Simulation summary

K2AgAsSe4 (Fddd) by DFT (PBE) -> crystallographic density Dx 3.78 g/cm3, E_hull (compound itself excluded from the hull) 20 meV per atom, E_coh per atom 2.79 eV per atom
Na5Fe2Au3O10 (C2/m) by r2SCAN+U -> crystallographic density Dx 6.14 g/cm3, E_hull (compound itself excluded from the hull) 79 meV per atom
P2NHBr6 (P1) by r2SCAN+D3 -> crystallographic density Dx 3.28 g/cm3
Li3B2O4F (Amm2) by r2SCAN meta-GGA -> crystallographic density Dx 2.30 g/cm3, E_coh per atom 5.56 eV per atom
RbLaHf2O6 (R32) by r2SCAN meta-GGA -> crystallographic density Dx 8.07 g/cm3, E_coh per atom 6.92 eV per atom
Nb5O12 (I-4) by r2SCAN meta-GGA -> crystallographic density Dx 4.73 g/cm3, E_hull (compound itself excluded from the hull) 22 meV per atom, E_coh per atom 6.75 eV per atom, density of states at the Fermi level 0.10 per eV per atom
TiVCl4 (P2/m) by r2SCAN+U+rVV10 -> crystallographic density Dx 3.08 g/cm3, E_hull (compound itself excluded from the hull) 22 meV per atom
AuRhO2 (R-3m) by r2SCAN+rVV10 -> crystallographic density Dx 10.97 g/cm3, E_hull (compound itself excluded from the hull) 68 meV per atom, E_coh per atom 4.52 eV per atom